First-principles data

| Crystal | Space group | System | Functional | Remark | Result |
|---|---|---|---|---|---|
| α-Ge3N4 | - | -2.4% uniaxial strain along [11-20] | r2SCAN+D3(BJ) | - | E_strain 5.733 meV per atom; stress along the uniaxial loading direction (positive for tension) -6.146 GPa |
| GaCl | C2/m | +2.4% shear strain between [100] and [010] | MACE-MPA-0+D3(BJ) (machine-learned potential) | doubtful: it relaxed to a cell whose proportions differ from the given one's by over 8% | E_strain 0.860 meV per atom; shearing stress 0.396 GPa |
| CuSiO3 | Pmma | +3% uniaxial strain along [010], other dimensions held | PET-OMat-S+D3(BJ) (machine-learned potential) | not the ground state | E_strain 10.18 meV per atom; stress along the uniaxial loading direction (positive for tension) 9.194 GPa |
| chalcopyrite InAgS2 | I-42d | +3% shear strain between [100] and [001] | CHGNet 0.3.0 (machine-learned potential) | - | E_strain 0.432 meV per atom; shearing stress 0.173 GPa |
| ZnHgSSe | R3m | -1.5% biaxial strain in the (0001) plane, other dimensions held | optPBE-vdW | - | E_strain 4.377 meV per atom; mean in-plane stress (negative in compression) -1.757 GPa |
| 1T-PdSe2 | - | +2% uniaxial strain along [0001] | MACE-MPA-0 (machine-learned potential) | - | E_strain 0.749 meV per atom; stress along the uniaxial loading direction (positive for tension) 0.539 GPa |
| 3R-WS2 | R3m | +2.4% uniaxial strain along [1-100], other dimensions held | SCAN+rVV10 | - | E_strain 7.173 meV per atom; stress along the uniaxial loading direction (positive for tension) 5.731 GPa |
| MgLu2GeO6 | R3 | +1.2% biaxial strain in the (0001) plane | PBEsol | - | E_strain 3.680 meV per atom; mean in-plane stress (negative in compression) 4.384 GPa |
| Al6Cu2RhPt3 | I4mm | -2% biaxial strain in the (001) plane | PET-OMat-S (machine-learned potential) | - | E_strain 4.165 meV per atom; mean in-plane stress (negative in compression) -2.083 GPa |
| Ga2Sb | P63/mmc | +2.4% uniaxial strain along [0001] | HSE06 | doubtful | E_strain 4.175 meV per atom |
| InPS4 | I-4 | +1.5% uniaxial strain along [001], other dimensions held | LDA | - | E_strain 0.365 meV per atom; stress along the uniaxial loading direction (positive for tension) 0.601 GPa |
| AgAlSe2 | P3m1 | +1.5% uniaxial strain along [1-100] | r2SCAN | - | E_strain 1.143 meV per atom; stress along the uniaxial loading direction (positive for tension) 1.123 GPa |
| AlGa2N2P | Imm2 | +0.8% biaxial strain in the (001) plane | PBEsol | - | E_strain 0.904 meV per atom; mean in-plane stress (negative in compression) 1.512 GPa |
| MnCo | Pm-3m | +3.6% biaxial strain in the (110) plane, other dimensions held | MACE-MPA-0 (machine-learned potential) | - | E_strain 38.36 meV per atom; mean in-plane stress (negative in compression) 13.13 GPa |
| CdO | I4/m | +1.2% uniaxial strain along [100] | PET-OMAD-S (machine-learned potential) | - | E_strain 0.313 meV per atom; stress along the uniaxial loading direction (positive for tension) 0.459 GPa |
| orthorhombic V2O5 | Pmmn | +3% biaxial strain in the (100) plane | PBEsol | - | E_strain 6.556 meV per atom; mean in-plane stress (negative in compression) 2.517 GPa |
| CdHg4SeTe4 | R3m | +2.4% shear strain between [11-20] and [0001] | PBEsol | - | E_strain 0.698 meV per atom; shearing stress 0.281 GPa |
| RbKCaSnO4 | P2/m | -1.5% biaxial strain in the (001) plane | PBEsol | - | E_strain 4.367 meV per atom; mean in-plane stress (negative in compression) -3.148 GPa |
| 2H-WSe2 | - | -3% uniaxial strain along [11-20] | r2SCAN+D3(BJ) | - | E_strain 12.33 meV per atom; stress along the uniaxial loading direction (positive for tension) -6.584 GPa |
| Al3Ga4PAs6 | R3m | -3% uniaxial strain along [0001] | PBEsol | - | E_strain 8.401 meV per atom; stress along the uniaxial loading direction (positive for tension) -3.986 GPa |
| Ga2InAl2As5 | Cm | +2.4% biaxial strain in the (010) plane | PET-OMAD-S+D3(BJ) (machine-learned potential) | - | E_strain 10.85 meV per atom; mean in-plane stress (negative in compression) 3.075 GPa |
| As2SSe2 | R-3m | -0.75% biaxial strain in the (0001) plane | LDA | - | E_strain 1.025 meV per atom; mean in-plane stress (negative in compression) -1.066 GPa |
| Sc2Se3 | Pnma | +4.5% biaxial strain in the (001) plane | AM05 | - | E_strain 32.33 meV per atom; mean in-plane stress (negative in compression) 5.213 GPa |
| Mg2SiO4 | Cmc21 | -1.2% biaxial strain in the (001) plane | SevenNet-l3i5 (machine-learned potential) | - | E_strain 2.706 meV per atom; mean in-plane stress (negative in compression) -4.109 GPa |
| Nb6C2ON3 | Cm | -1.2% biaxial strain in the (001) plane | SevenNet-l3i5 (machine-learned potential) | - | E_strain 4.084 meV per atom; mean in-plane stress (negative in compression) -4.612 GPa |
| ZnHg2Cd2S5 | R3m | +1.5% biaxial strain in the (0001) plane | r2SCAN+D4 | - | E_strain 3.206 meV per atom; mean in-plane stress (negative in compression) 1.412 GPa |
| ordered Sc0.5In0.5N | R-3m | +1.6% biaxial strain in the (0001) plane | LDA | - | E_strain 8.298 meV per atom; mean in-plane stress (negative in compression) 6.971 GPa |
| KF | Fm-3m | -0.8% biaxial strain in the (111) plane | PET-OMAD-S (machine-learned potential) | - | E_strain 0.400 meV per atom; mean in-plane stress (negative in compression) -0.433 GPa |
| Hg2Cd2MgTe5 | R3m | -1% biaxial strain in the (0001) plane | r2SCAN | - | E_strain 1.577 meV per atom; mean in-plane stress (negative in compression) -0.731 GPa |
| TiCu4Te4 | I-42m | +1.5% uniaxial strain along [110] | LDA | - | E_strain 1.332 meV per atom; stress along the uniaxial loading direction (positive for tension) 1.253 GPa |
| ZnSnSb2 | I-42d | +2.4% biaxial strain in the (001) plane | AM05 | - | E_strain 6.958 meV per atom; mean in-plane stress (negative in compression) 1.506 GPa |
| Sn3O4 | P21/c | +2% uniaxial strain along [001], other dimensions held | r2SCAN+rVV10 | - | E_strain 2.753 meV per atom; stress along the uniaxial loading direction (positive for tension) 2.709 GPa |